First-principles data

Compound; Space group; System; Method; Four-phonon scattering fraction for heat-carrying phonons at room temperature (BTE, HSE06) [%]; κ-weighted median phonon MFP (HSE06, BTE, 300 K) [nm]
SrCu2O3; Cmmm; temperature: 300; HSE06; 7.8; 14.2
Ti2V(PO4)3; R3c; temperature: 300; HSE06; 10.5; 60.4
Cr2SiO4; Fddd; temperature: 300; HSE06; 10.3; 52.3
wolframite-type MnMoO4; P2/c; temperature: 300; HSE06; 7.6; 4.9
SrLaZnRuO6; P21; temperature: 300; HSE06; 6.0; 33.6
Mg2CoTa2O8; C2/c; temperature: 300; HSE06; 4.7; 30.2
stannite Cu2HgGeTe4; -; temperature: 300; HSE06; 19.9; 103.7
Li4Fe(As3O9)2·4H2O; P-1; temperature: 300; HSE06; 20.9; 10.5